Computed values

MnPt9Sc2 (P4/mmm, #123), neutral interstitial nitrogen (N(i)), 24-atom cell | DFT-r2SCAN | density of states within about 0.4 eV of the Fermi level: 0.570 states/eV per atom | spin polarisation near the Fermi level: 11.76 % | net spin moment of the cell: 9.547 μB | largest spin moment on one atom: 4.073 μB
RbCl3 (R-3m) | r2SCAN+rVV10 | formation energy: -1.2 eV per atom
Cl3INV (P-1, #2) | r2SCAN+rVV10 | theoretical smallest direct gap: 1.351 eV
B2CLa (R-3m, #166) | SOGGA | volume: 12 Å³ per atom
Al3CaGe (P1, #1) | PET-OMAD-S (machine-learned potential) | shear modulus (Hill average): 12.30 GPa | Young's modulus (Hill average): 34.44 GPa | Poisson's ratio (Hill average): 0.401
Mg2Rh2Sr(100) surface (P4/mbm, #127), 7.8 Å film | DFT (LDA) | density of states within about 0.2 eV of the Fermi level: 0.722 states/eV per atom
Al2As2GaSb (P1, #1), neutral gallium on the arsenic site (Ga(As)) (site 2 of 4), 48-atom cell | r2SCAN+D4 (remark: doubtful: the moment doesn't fit the electron count, so bands are partly filled on this k-mesh) | net spin moment of the cell: 0.522 μB | largest spin moment on one atom: 0.079 μB
A15 AlNb3, substitutional arsenic on the niobium site (As(Nb)), 1 in 24 | AM05 | density of states within about 0.4 eV of the Fermi level: 1.046 states/eV per atom
CsLuTe2 (R-3m), (11-20) surface, 8.8 Å film | DFT-HSE06 | electron affinity: 2.1 eV
CdCePd(10-10) surface (P-62m, #189), 13.1 Å film | DFT-PBEsol (remark: doubtful) | density of states within about 0.2 eV of the Fermi level: 2.893 states/eV per atom | spin polarisation near the Fermi level: 63.40 %
Ag8CuIn3 (P3m1, #156), neutral silver on the copper site (Ag(Cu)), 48-atom cell | SG4 (remark: doubtful: the cells may differ in a second way, such as a distortion that only some of them made, so their differences needn't come from the stated change) | density of states within about 0.4 eV of the Fermi level: 0.275 states/eV per atom
LiTlCl4 (C2/m), sheet, 3 layers | HSE06+D3 | ionization energy: 8.9 eV
Ca4MgTe5 (R-3m, #166) | DFT-HSE06 | volume: 31 Å³ per atom
Ca3Cu3Ga6Si2Sn (C2, #5) | PET-OMAD-S (machine-learned potential) | bulk modulus: 67 GPa
BiTe (P-3m1, #164), substitutional yttrium on the bismuth site (Y(Bi)) (site 3 of 3), 1 in 18 | r2SCAN+D3(BJ) | lattice constant a: 4.427 Å | lattice constant c: 24.33 Å | mean distance from the doped site to its 3 nearest neighbours: 3.173 Å | change in volume per atom: -0.746 %
Mg2RhSi(10-10) surface (P63/mmc, #194), 7.2 Å film | MACE-MPA-0 (machine-learned potential) | surface energy: 1.3 J/m²